DFT results

Q: What does transition-state theory on optB88-vdW//r2SCAN+rVV10 give for the reaction O-H* + MoO2Cl2 → O-MoO2Cl* + HCl at a full inhibitor layer of dichlorodimethylsilane (bound by SiMe2Cl2 + H* → SiC2H6Cl* + HCl; 2.8 per nm²) on non-crystalline SiO2 with 4.1 surface OH groups per square nanometer (1.45 nm² cell, gas at 10 Pa) (remark: not checked against measurements; one patch of a glass that a learned potential made; the slab has a lower form; with estimated vibrations)?
A: The log10 of the net turnover frequency in s⁻¹ at 250 °C, neglecting competing reactions is -4.2, the log10 of the net turnover frequency in s⁻¹ at 400 °C, neglecting competing reactions is -3.4 and the log10 of the net turnover frequency in s⁻¹ at 550 °C, neglecting competing reactions is -2.9.